{"formula": "monoclinic AgHfVO₅", "sg": "C2/c", "xc": "DFT (PBEsol)", "theoretical Eg (direct) [eV]": 2.116}
{"formula": "triclinic K₂SnSe₃", "sg": "P1̄", "case": "-1% biaxial strain in the (001) plane", "xc": "DFT (PBEsol)", "lowest zone-center optical phonon frequency (negative if imaginary) [cm⁻¹]": 35.40, "average electronic part of the relative permittivity": 4.898, "direction-averaged n(0)": 2.213}